Simulation summary

W3MoS4Se4 (space group Cm) (+1.6% biaxial strain in the (100) plane) was studied in PW91, where its calculated band gap equals 0.8 eV.